Computed values

We ran r²SCAN on orthorhombic barium manganese nickel arsenide (BaMn2Ni2As3) in Cmc2_1 and found that its theoretical density is 6.41 g/cm³, its formation energy ΔE_cp relative to the most competing phases is 146 meV atom⁻¹, its E_coh is 3.89 eV atom⁻¹ and its density of states at the Fermi level is 0.45 per eV per atom.

We ran r2SCAN+rVV10 on trigonal intermetallic Ra2SrBi2 in P-3m1 and found that its magnetization M is 0.00 μ_B/atom.

When hexagonal LaNa3O4 in P6_3/mmc is calculated with r²SCAN, the mean atomic volume is 14.1 Å³ per atom.

When rhombohedral Br2Cl2CsMn in R-3 is calculated with r²SCAN, the mean atomic volume is 33.9 Å³ per atom.